Simulation summary

* Fe2AsBr (P-6m2), at 10 GPa: rev-vdW-DF2 DOS within ~0.2 eV of E_F 0.928 states/eV per atom, Fermi-surface average of v_F 2.149 10⁵ m/s, degree of spin polarisation around E_F -38.42 %, largest atomic spin magnetic moment 1.701 μ_B
* WMoO5 (No. 107), under 20 GPa pressure: DFT-PBEsol DOS within ~0.2 eV of E_F 0.470 states/eV per atom
* Nb2Ta2CN3 (No. 123), under 6 GPa pressure: DFT-PBEsol DOS within ~0.2 eV of E_F 0.452 states/eV per atom
* Ru2Pt (C2/m), +2.25% shear strain between [001] and [010]: DFT-PBEsol DOS within ~0.2 eV of E_F 0.940 states/eV per atom, E(ε) − E(0) 3.175 meV per atom, tangential stress 3.266 GPa
* full-Heusler AlMn2V: DFT-PBEsol (remark: doubtful) DOS within ~0.2 eV of E_F 0.716 states/eV per atom, Fermi-surface average of v_F 2.227 10⁵ m/s, degree of spin polarisation around E_F -91.20 %, polycrystalline shear modulus in the Voigt-Reuss-Hill approximation 110.0 GPa, polycrystalline Young's modulus (Hill) 280.4 GPa, elastic stiffness constant C11 318.8 GPa
* TiMoSe2Te2 (P3m1), on the lattice of WMoSe2Te2: r2SCAN+rVV10 DOS within ~0.2 eV of E_F 0.282 states/eV per atom
* RuVO4 (No. 65), (001) in-plane biaxial strain of +2%, no out-of-plane cell relaxation: PBEsol+U DOS within ~0.2 eV of E_F 0.597 states/eV per atom
* Nb2TaN3 (No. 71), under 6 GPa pressure: DFT-r2SCAN DOS within ~0.2 eV of E_F 0.431 states/eV per atom